ZrSiC2 (P63mc), (11-20) surface, 5.0 Å film | PBEsol | mean nearest-neighbour distance 1.918 angstrom | separation of the film's two opposite outermost atomic planes 3.668 angstrom | minimum interatomic distance 1.808 angstrom
(111)-oriented In2Au surface (Fm-3m, no. 225), 15.1 Å thick | PBEsol | mean nearest-neighbour distance 2.831 angstrom | separation of the film's two opposite outermost atomic planes 13.27 angstrom | minimum interatomic distance 2.827 angstrom
(010)-oriented B27 TiSi surface, 11.0 Å thick | PBE | mean nearest-neighbour distance 2.462 angstrom | separation of the film's two opposite outermost atomic planes 9.318 angstrom | minimum interatomic distance 2.375 angstrom
(11-20)-oriented ZnSiN2 surface (R-3m, no. 166), 8.5 Å thick | PBEsol | mean nearest-neighbour distance 1.844 angstrom | separation of the film's two opposite outermost atomic planes 7.770 angstrom | minimum interatomic distance 1.729 angstrom
(001)-oriented PtHfSi surface (Pnma, no. 62), 3.8 Å thick | PBE | mean nearest-neighbour distance 2.492 angstrom | separation of the film's two opposite outermost atomic planes 2.259 angstrom | minimum interatomic distance 2.369 angstrom
TlGaGe2Te2 (R3m), sheet, 1 layer | PBE+D3(BJ) | mean nearest-neighbour distance 2.613 angstrom | thickness excluding van der Waals radii 8.714 angstrom | a-axis lattice constant 4.156 angstrom
(001)-oriented CdO surface (Fm-3m, no. 225), 20.9 Å thick | LDA | mean nearest-neighbour distance 2.325 angstrom | separation of the film's two opposite outermost atomic planes 18.64 angstrom | minimum interatomic distance 2.317 angstrom
Ag, (0001) film, about 14 Å thick, with Rh for the outermost Ag | PBE | mean nearest-neighbour distance 2.858 angstrom | thickness excluding van der Waals radii 11.71 angstrom | minimum distance d_min from a substitution site to any atom in the rest of the slab 2.820 angstrom
Ga2AlAs2Sb (I-4m2), (100) surface, 4.2 Å film | PBE | mean nearest-neighbour distance 2.473 angstrom | separation of the film's two opposite outermost atomic planes 3.027 angstrom | minimum interatomic distance 2.421 angstrom
(100)-oriented orthorhombic MgGeN2 surface, 8.3 Å thick | PBE | mean nearest-neighbour distance 1.864 angstrom | separation of the film's two opposite outermost atomic planes 6.666 angstrom | minimum interatomic distance 1.770 angstrom
(100)-oriented Ni2GeSi surface (P2_1, no. 4), 13.7 Å thick | PBEsol | mean nearest-neighbour distance 2.336 angstrom | separation of the film's two opposite outermost atomic planes 12.61 angstrom | minimum interatomic distance 2.237 angstrom
(010)-oriented TiHfSi2 surface (Pmc2_1, no. 26), 15.3 Å thick | PBEsol | mean nearest-neighbour distance 2.501 angstrom | separation of the film's two opposite outermost atomic planes 14.34 angstrom | minimum interatomic distance 2.372 angstrom
(001)-oriented CuP2 surface (P2_1/c, no. 14), 10.5 Å thick | PBE | mean nearest-neighbour distance 2.226 angstrom | separation of the film's two opposite outermost atomic planes 9.377 angstrom | minimum interatomic distance 2.159 angstrom
2H-WSSe (P63mc), sheet, 2 layers | r2SCAN+D3(BJ) | mean nearest-neighbour distance 2.451 angstrom | thickness excluding van der Waals radii 9.620 angstrom | average spacing between neighboring layers 6.392 angstrom
PbBrI (R3m, no. 160), ultrathin sheet, 3-layer-thick film | rev-vdW-DF2 | mean nearest-neighbour distance 3.123 angstrom | thickness excluding van der Waals radii 16.98 angstrom | average spacing between neighboring layers 6.701 angstrom
(110)-oriented Al2CuNi surface (P4/mmm, no. 123), 4.1 Å thick | PBE | mean nearest-neighbour distance 2.487 angstrom | separation of the film's two opposite outermost atomic planes 2.214 angstrom | minimum interatomic distance 2.456 angstrom
(001)-oriented pyrite-type PdSe2 surface, 12.5 Å thick | PBE | mean nearest-neighbour distance 2.480 angstrom | separation of the film's two opposite outermost atomic planes 11.07 angstrom | minimum interatomic distance 2.409 angstrom
(111)-oriented NiSi2 surface (Fm-3m, no. 225), 6.2 Å thick | PBEsol | mean nearest-neighbour distance 2.305 angstrom | separation of the film's two opposite outermost atomic planes 4.389 angstrom | minimum interatomic distance 2.304 angstrom
MoSTe (P6_3mc, no. 186), ultrathin sheet, 4-layer-thick film | PBE+D3(BJ) | mean nearest-neighbour distance 2.516 angstrom | thickness excluding van der Waals radii 22.65 angstrom | average spacing between neighboring layers 6.420 angstrom
(100)-oriented TiHfGe2Si2 surface (C2, no. 5), 6.5 Å thick | PBEsol | mean nearest-neighbour distance 2.607 angstrom | separation of the film's two opposite outermost atomic planes 4.537 angstrom | minimum interatomic distance 2.510 angstrom
(010)-oriented AlSc3N4 surface (C2/m, no. 12), 6.2 Å thick | PBEsol | mean nearest-neighbour distance 1.982 angstrom | separation of the film's two opposite outermost atomic planes 4.609 angstrom | minimum interatomic distance 1.886 angstrom
(100)-oriented Pd2CaSi2 surface (I4/mmm, no. 139), 4.2 Å thick | PBEsol | mean nearest-neighbour distance 2.486 angstrom | separation of the film's two opposite outermost atomic planes 2.249 angstrom | minimum interatomic distance 2.374 angstrom
VTaO4 (Cmmm), (010) surface, 6.7 Å film | PBE | mean nearest-neighbour distance 1.950 angstrom | separation of the film's two opposite outermost atomic planes 6.153 angstrom | minimum interatomic distance 1.907 angstrom
(110)-oriented rock-salt ZrN surface, 6.4 Å thick | PBEsol | mean nearest-neighbour distance 2.167 angstrom | separation of the film's two opposite outermost atomic planes 4.667 angstrom | minimum interatomic distance 2.146 angstrom